Computed values

Compound  System  Theory  Ge-Ge distance (bond to the leaving group) [Å]
intermediate in the aqueous oxidation of the Ge-Ge bond of Ge(OH)3-GeH3 (a cluster model of germanium) by H2O2 with F⁻  3 further explicit waters, etchant at 1 mol/L, its parts already together, multistep oxidation; at this point: adduct  B3LYP-D4/C-PCM  2.438